| crystal | system | functional | remark | result |
|---|---|---|---|---|
| short-circuited ZrB2(0001)/AlN(0001)/ZrB2(0001) capacitor with a wurtzite film and Zr-terminated electrodes | 8 cation planes thick, AlB2-type ZrB2 strained to fit the film, abrupt single-domain model | r2SCAN+rVV10 | this method missed its lab check; includes any change in the interface's bonding | electron barrier change ΔΦ_n upon polarization switching (away from the electrode minus toward it) -2.14 eV; thick-film-scaled ΔΦ_B for electrons (P away from electrode − P toward electrode) -1.99 eV; screening length λ_eff -0.065 Å |
| (001)-oriented polar orthorhombic ZrO2 (space group Pca2_1) between short-circuited nitrogen-terminated WN(0001) electrodes | 8 cation planes thick, NiAs-type WN strained to fit the film, abrupt single-domain model, polarization counted from cubic fluorite | LDA on r2SCAN+rVV10 geometries | the same calculation in r2SCAN+rVV10 missed its lab check; the electrode is strained by up to 6.8%; an electrode reconstructed; includes any change in the interface's bonding | electron barrier change ΔΦ_n upon polarization switching (away from the electrode minus toward it) -1.51 eV |
| a shorted capacitor of polar (Pca21) Hf0.5Zr0.5O2 (001) between W(110) electrodes | 8 cation planes thick, ordered alloy, bcc W strained to fit the film, abrupt single-domain model, polarization counted from cubic fluorite, with Al in place of all the outermost cations and 1/2 O removed for each outermost cation at its top interface, at the top electrode | PBEsol on r2SCAN+rVV10 geometries | the same calculation in r2SCAN+rVV10 missed its lab check; includes any change in the interface's bonding | electron barrier change ΔΦ_n upon polarization switching (away from the electrode minus toward it) 0.86 eV |
| short-circuited Ru(0001)/Hf0.5Zr0.5O2(111)/Ru(0001) capacitor with a polar Pca2_1 film | 6 cation planes thick, ordered alloy, hcp Ru strained to fit the film, abrupt single-domain model, polarization counted from cubic fluorite, with 1/4 O added for each outermost cation at its top interface, at the top electrode | LDA on r2SCAN+rVV10 geometries | the same calculation in r2SCAN+rVV10 missed its lab check; includes any change in the interface's bonding | electron barrier change ΔΦ_n upon polarization switching (away from the electrode minus toward it) -0.05 eV |